HfZr₂Fe₉ in R3̄m, No. 166 by DFT (PBEsol) → DOS near E_F (about ±0.4 eV) 1.111 states/eV per atom, electron spin polarization in an energy window around E_F -13.00 %, maximum site-projected spin moment 1.738 μB
covellite CuS in P63/mmc by r2SCAN meta-GGA → DOS near E_F (about ±0.4 eV) 0.320 states/eV per atom
Au₃Zn in P6̄m2, No. 187, Cd on the Zn site (Cd(Zn)), 1 in 9 by HSE06 hybrid DFT (remark: doubtful) → DOS near E_F (about ±0.4 eV) 0.330 states/eV per atom
anti-CdI2-type dititanium monoxide, N on the O site (N(O)), 11.1% N by HSE06 hybrid DFT → DOS near E_F (about ±0.4 eV) 0.237 states/eV per atom
Ir₅Co₉ in P3m1, No. 156, Ni on the Ir site (Ni(Ir)) (site 5 of 5), 20% Ni by DFT (PBEsol) → DOS near E_F (about ±0.4 eV) 1.195 states/eV per atom, electron spin polarization in an energy window around E_F -16.66 %, net spin magnetisation per cell 15.71 μB, maximum site-projected spin moment 1.738 μB
Au5CuBi in P4/mmm, Zn substituting for Cu, 1 in 4 by r2SCAN meta-GGA → DOS near E_F (about ±0.4 eV) 0.345 states/eV per atom
D019 WIr3 in P63/mmc by DFT (PBEsol) → DOS near E_F (about ±0.4 eV) 0.555 states/eV per atom
LaPtAs in P6₃/mmc, No. 194, neutral Pt antisite on the As site (Pt(As)), 36-atom cell by HSE06 hybrid DFT → DOS near E_F (about ±0.4 eV) 0.206 states/eV per atom
tungsten digermanide (WGe₂) in I4/mmm, No. 139, Ag on the W site (Ag(W)), 1 in 9 by DFT (PBEsol) → DOS near E_F (about ±0.4 eV) 0.248 states/eV per atom
1T-platinum(IV) selenide, Mg on the Pt site (Mg(Pt)), 11.1% Mg by r²SCAN+D3(BJ) → DOS near E_F (about ±0.4 eV) 0.257 states/eV per atom
VCo3 in Pm-3m, Ru substituting for V, 1 in 8 by r²SCAN+SOC → DOS near E_F (about ±0.4 eV) 0.957 states/eV per atom
Ba₅ZnCd₅ in Amm2, No. 38 by DFT (PBEsol) → DOS near E_F (about ±0.4 eV) 0.875 states/eV per atom, excess enthalpy over a mechanical mixture of P6̄m2 Ba₅Zn₆ and P6̄m2 Ba₅Cd₆ 3.903 meV atom⁻¹